DFT results

a free-standing (110) film of 6 cation layers cut from tetragonal (P42/nmc) Hf0.5Zr0.5O2 (indexed on a 3.6 × 3.6 × 5.2 Å cell, Hf and Zr in alternate planes, with 2 × (O replaced by NH) on each face per 26 Å² cell) was studied in PBEsol on r2SCAN+rVV10 geometries (remark: not checked against measurements; it may have no barrier to the lower form; only metastable), where its surface energy σ (mean of both faces, relative to the crystal and free NH3 and H2O at 0 K) equals 2.81 J m⁻², its excess energy over the bulk monoclinic (P21/c) polymorph and free NH3 and H2O molecules at 0 K equals 874.6 meV per cation and its reaction energy relative to the bare film per O replaced by NH, with NH3 consumed and H2O released (negative if favorable) equals 0.779 eV.
Within r2SCAN+rVV10, an isolated slab with 7 metal-atom layers built from bulk P21/c ZrO2 in the (011) orientation (clean surface) (remark: not checked against measurements) is found to have a surface energy σ (mean of both faces) of 1.95 J m⁻², an energy with respect to the bulk monoclinic (P21/c) phase of 659.6 meV per cation and an absolute value of the vacuum-level discontinuity across the film of 0.39 eV.
a Pbcn HfO2 (100) slab in vacuum (6 cation layers) (planes indexed in a 4.9 × 5.7 × 5.2 Å lattice, strained by -1.5% along both in-plane axes, bare surfaces) was studied in LDA on r2SCAN+rVV10 geometries (remark: not checked against measurements), where its surface energy σ (mean of both faces, relative to the equally strained crystal) equals 2.26 J m⁻², its total energy minus that of the strain-free bulk P21/c structure equals 860.4 meV per cation, its excess energy of the equally strained parent bulk over the zero-strain bulk monoclinic polymorph (P21/c) equals 181.5 meV per cation and its absolute value of the vacuum-level discontinuity across the film equals 0.00 eV.
Within one-shot HSE06 on r2SCAN+rVV10 orbitals and geometries, an isolated slab of 10 cation layers cleaved from bulk rutile TiO2 (P42/mnm) along the (001) plane (cell: 2×2, cell area: 84 Å², NH3 uptake: 2 per face per cell) (remark: not checked against measurements) is found to have a surface energy σ (mean of both faces, relative to the crystal and free NH3 at 0 K) of 0.88 J m⁻² and an E_ads per NH3 on the clean slab (negative if exothermic) of -1.136 eV.
Within r2SCAN+rVV10, a substrate-free film with 6 layers of cations cut parallel to (001) from a theta-phase Al2O3 crystal (C2/m) (2×1 slab with HF adsorbed on both sides, 3 per 34 Å² on each, indexed to a 11.8 × 2.9 × 5.6 Å cell) (remark: not checked against measurements) is found to have a surface energy σ (mean of both faces, relative to the crystal and free HF at 0 K) of -1.02 J m⁻², a formation energy from bulk corundum (α, R-3c) and free HF molecules at 0 K of -104.3 meV per cation, an energy of the crystal that it was cut from relative to the bulk α (corundum, R-3c) phase of 76.9 meV per cation and an E_ads per HF on the clean slab (negative if exothermic) of -2.664 eV.
A (213)-oriented surface of VAl3 (vanadium trialuminide) (space group #139) (outer planes as cut: Al/Al/V/Al at depths of 0.0/0.4/0.7/1.1 Å, axes: 3.8 × 3.8 × 8.3 Å) was studied in r2SCAN+rVV10//rev-vdW-DF2 (remark: not checked against measurements), where its surface energy σ (at mid-range chemical potentials) equals 1.93 J m⁻².
a free-standing (11-20) film of 5 cation layers cut from hexagonal (P-3m1) La2O3 (Miller indices referred to a 3.9 × 3.9 × 6.1 Å cell, clean surface) was studied in r2SCAN on r2SCAN+rVV10 geometries (remark: not checked against measurements), where its surface energy σ (mean of both faces) equals 1.13 J m⁻², its energy relative to the bulk hexagonal (P-3m1) phase equals 582.0 meV per cation and its absolute value of the vacuum-level discontinuity across the film equals 0.00 eV.
Within r2SCAN+rVV10 on rescaled PBEsol geometries, a (112)-oriented surface of TiN (titanium mononitride) (space group #225) (unreconstructed, vicinal to N-terminated (111), second most stable step-edge termination (PBEsol, mid-range chemical potentials), lowest-coordinated atom 3-fold Ti, deficit of 1.3 N atoms per period relative to bulk plus terraces) (remark: not checked against measurements; a single point with large forces left, so relaxing it would change the energy; run without spin, though a magnetic state lies lower) is found to have a surface energy σ (chemical potentials midway between the pure elements' limits) of 3.32 J m⁻².